Calculated properties

Within HSE06 on r2SCAN+rVV10 geometries, SrO:Be (rock salt, 1 Be_Sr in 16 f.u.) (vanishing stress tensor) (remark: not checked against measurements) is found to have an energy relative to 0.937 rock-salt SrO + 0.063 wurtzite BeO of 120 meV per formula unit.